Calculated properties

| crystal | space group | theory | result |
|---|---|---|---|
| FrO8ScSe2 | P-3 | r²SCAN | m*_DOS (electrons) 5.9 mₑ; N_c at 300 K 3.6e+20 cm^-3; splitting between the lowest and second-lowest conduction bands 0.62 eV; hole eff. mass 8.3 mₑ; DOS effective mass m*_DOS (holes) 12 mₑ; 300 K effective density of valence-band states N_V 1.1e+21 cm^-3 |
| HRb2SbZn | P21/m | r2SCAN+rVV10 | m*_DOS (electrons) 1.5 mₑ; N_c at 300 K 4.4e+19 cm^-3; splitting between the lowest and second-lowest conduction bands 0.10 eV; hole eff. mass 1.1 mₑ; DOS effective mass m*_DOS (holes) 6.5 mₑ; 300 K effective density of valence-band states N_V 4.2e+20 cm^-3 |
| Rb2TiI4F2 | C2/m | r2SCAN+rVV10 | m*_DOS (electrons) 5.1 mₑ; N_c at 300 K 2.9e+20 cm^-3; splitting between the lowest and second-lowest conduction bands 0.77 eV; hole eff. mass 1.2 mₑ; DOS effective mass m*_DOS (holes) 2.9 mₑ; 300 K effective density of valence-band states N_V 1.2e+20 cm^-3 |
| BrCaMgP | R-3m | r2SCAN+rVV10 | m*_DOS (electrons) 1.5 mₑ; N_c at 300 K 4.4e+19 cm^-3; splitting between the lowest and second-lowest conduction bands 0.50 eV; hole eff. mass 1.4 mₑ; DOS effective mass m*_DOS (holes) 3.1 mₑ; 300 K effective density of valence-band states N_V 1.4e+20 cm^-3 |
| C5H4BaN2O5 | P-1 | r2SCAN+rVV10 | m*_DOS (electrons) 7.2 mₑ; N_c at 300 K 4.9e+20 cm^-3; splitting between the lowest and second-lowest conduction bands 0.17 eV; hole eff. mass 18 mₑ; DOS effective mass m*_DOS (holes) 13 mₑ; 300 K effective density of valence-band states N_V 1.2e+21 cm^-3 |
| F6HgKTl | P312 | r²SCAN | m*_DOS (electrons) 0.71 mₑ; N_c at 300 K 1.5e+19 cm^-3; splitting between the lowest and second-lowest conduction bands 2.90 eV; hole eff. mass 15 mₑ; DOS effective mass m*_DOS (holes) 14 mₑ; 300 K effective density of valence-band states N_V 1.3e+21 cm^-3 |
| Na3O8OsTl3 | C2/m | r²SCAN | m*_DOS (electrons) 0.83 mₑ; N_c at 300 K 1.9e+19 cm^-3; CB1–CB2 separation within the CBM spin channel 0.17 eV; hole eff. mass 2.0 mₑ; DOS effective mass m*_DOS (holes) 3.0 mₑ; 300 K effective density of valence-band states N_V 1.3e+20 cm^-3 |
| PbPdBr6 | C2/c | r2SCAN+rVV10 | m*_DOS (electrons) 2.4 mₑ; N_c at 300 K 9.2e+19 cm^-3; splitting between the lowest and second-lowest conduction bands 0.00 eV; hole eff. mass 3.3 mₑ; DOS effective mass m*_DOS (holes) 5.2 mₑ; 300 K effective density of valence-band states N_V 3e+20 cm^-3 |
| AcHI2 | R3m | r2SCAN+rVV10 | m*_DOS (electrons) 0.76 mₑ; N_c at 300 K 1.7e+19 cm^-3; splitting between the lowest and second-lowest conduction bands 0.42 eV; hole eff. mass 2.0 mₑ; DOS effective mass m*_DOS (holes) 3.8 mₑ; 300 K effective density of valence-band states N_V 1.9e+20 cm^-3 |
| BaHo2O4 | Pnma | r²SCAN | m*_DOS (electrons) 0.70 mₑ; N_c at 300 K 1.5e+19 cm^-3; splitting between the lowest and second-lowest conduction bands 0.42 eV; hole eff. mass 2.9 mₑ; DOS effective mass m*_DOS (holes) 3.1 mₑ; 300 K effective density of valence-band states N_V 1.4e+20 cm^-3 |
| eitelite C2MgNa2O6 | - | r²SCAN | m*_DOS (electrons) 1.3 mₑ; N_c at 300 K 3.6e+19 cm^-3; splitting between the lowest and second-lowest conduction bands 0.82 eV; hole eff. mass 25 mₑ; DOS effective mass m*_DOS (holes) 25 mₑ; 300 K effective density of valence-band states N_V 3.1e+21 cm^-3 |
| KFe3(SeO4)2(OH)6 | R-3m | r2SCAN+U | m*_DOS (electrons) 10 mₑ; N_c at 300 K 8.2e+20 cm^-3; CB1–CB2 separation within the CBM spin channel 0.00 eV; absolute energy difference between the majority- and minority-spin conduction band edges 0.15 eV; hole eff. mass 1.4 mₑ; DOS effective mass m*_DOS (holes) 1.7 mₑ |
| EuHI | P4/nmm | r2SCAN+rVV10 | m*_DOS (electrons) 0.54 mₑ; N_c at 300 K 1e+19 cm^-3; CB1–CB2 separation within the CBM spin channel 0.00 eV; absolute energy difference between the majority- and minority-spin conduction band edges 0.44 eV; hole eff. mass 30 mₑ; DOS effective mass m*_DOS (holes) 29 mₑ |
| C10H12N2O2S | P-1 | r2SCAN+rVV10 | m*_DOS (electrons) 6.5 mₑ; N_c at 300 K 4.2e+20 cm^-3; splitting between the lowest and second-lowest conduction bands 0.06 eV; hole eff. mass 14 mₑ; DOS effective mass m*_DOS (holes) 12 mₑ; 300 K effective density of valence-band states N_V 1e+21 cm^-3 |
| N2RaZr | P4/nmm | r²SCAN | m*_DOS (electrons) 1.0 mₑ; N_c at 300 K 2.7e+19 cm^-3; splitting between the lowest and second-lowest conduction bands 0.40 eV; hole eff. mass 0.82 mₑ; DOS effective mass m*_DOS (holes) 1.9 mₑ; 300 K effective density of valence-band states N_V 6.6e+19 cm^-3 |
| Li4O6RuSb | C2 | r²SCAN | m*_DOS (electrons) 24 mₑ; N_c at 300 K 3e+21 cm^-3; CB1–CB2 separation within the CBM spin channel 1.52 eV; hole eff. mass 13 mₑ; DOS effective mass m*_DOS (holes) 14 mₑ; 300 K effective density of valence-band states N_V 1.3e+21 cm^-3 |